First-principles data

Within DFT (PBEsol), NbGaF6 (No. 148) is found to have an ε(0) of 12.5.
Within DFT (PBEsol), Ga2Al3P3As2 (No. 44) is found to have an ε(0) of 11.9.
Within DFT (PBEsol), CsRb5Au2Br4 (No. 12) (ε_biax = -1% in the (001) plane) is found to have an ε(0) of 5.7.
Within DFT (PBEsol), Cu2CdSiS4 (Pmn21) (+0.75% uniaxial strain along [010]) (remark: doubtful) is found to have an ε(0) of 10.1.
Within DFT (r2SCAN), Cs2SeCl4Br2 (No. 139) (ε_biax = +1.5% in the (001) plane) is found to have an ε(0) of 7.1.
Within DFT (PBEsol), LuNbS4 (No. 13) (remark: doubtful) is found to have an ε(0) of 30.7.
Within DFT (r2SCAN), Na2LiS3 (No. 8) is found to have an ε(0) of 8.2.
RbLi2InCl6 (No. 148) was studied in DFT (PBEsol), where its ε(0) equals 6.7.